Computed values

Rh5PtB6 (R32, #155) | MACE-MPA-0 (machine-learned potential) | arithmetic mean of the Voigt and Reuss shear moduli: 96.30 GPa | Hill-averaged Young's modulus: 259.6 GPa | c11: 455.4 GPa | c12: 274.9 GPa | c13: 237.4 GPa | c33: 281.2 GPa
MnFeSSe, sheet, +2.4% uniaxial strain in its plane, at right angles to a shortest lattice vector | LDA (remark: doubtful) | electronic DOS in a window of about ±0.2 eV centered on the Fermi energy: 0.716 states/eV per atom | degree of spin polarisation around E_F: -27.98 % | maximum local spin moment: 2.205 μB
SnO2 (P6222, #180) | MS2 (remark: doubtful) | directionally averaged hole effective mass (harmonic mean): 8.598 mₑ
Cu2ZnSnS4 (I-42m), +2.25% biaxial strain in the (110) plane | PET-OMat-S (machine-learned potential) | E(ε) − E(0): 7.982 meV atom⁻¹ | average in-plane stress (tensile positive): 2.741 GPa
AlBN2 (P-6m2, #187) | rVV10 | lattice parameter a: 2.879 angstrom | density ρ: 2.165 g/cm3 | nearest-neighbor distance averaged over all atoms: 1.662 angstrom
Ti2V2Si3Ge (Pm, #6), +2.4% uniaxial strain along [100], other dimensions held | r2SCAN | electronic DOS in a window of about ±0.2 eV centered on the Fermi energy: 0.644 states/eV per atom | E(ε) − E(0): 7.528 meV atom⁻¹ | applied uniaxial stress (σ > 0 for tension): 7.021 GPa
Al3NPAs (P3m1), -2.4% uniaxial strain along [0001] | PBEsol | lattice parameter a: 3.678 angstrom | cell length c: 8.875 angstrom | density ρ: 3.209 g/cm3 | mean transverse strain ε_trans: 0.646 %
BaMnSb2 (I4/mmm, #139), +1.5% uniaxial strain along [110], other dimensions held | PBEsol | net magnetization: 0.00 μ_B/atom